Calculations on the band of the bend of OH bonded to Si (the higher in wavenumber of 2 such; one mode per cell) at the reacting site after the step Ge-O-H* + Hf(NMe2)4 → Ge-O-Hf(NMe2)3* + HNMe2 (earlier: GeCl4 binds at O-H and loses Cl as HCl, then H2O replaces the grafted group's Cl with OH, releasing HCl (three times)) on α-cristobalite SiO2(101) with 4.9 single silanols per nm² (1.6 nm² cell) with DFT (PBEsol) (remark: not checked against measurements; the product may have lower forms; rough, from few k-points) yield an integrated IR absorption intensity per cell, summed over both in-plane polarisations of 33 km/mol.